Simulation summary

* Mg5Ag6Al in Immm: r2SCAN width of the hyperbolic frequency range 0.00 eV, average interband ε₂ between 800 and 2500 nm 18